First-principles data

At the SG4 level, Ta3Mo3Pt2 [#155] (remark: doubtful) shows an energy of mixing from Mo3Pt and Ta3Pt in the Pm-3n structure of -45.73 meV/atom.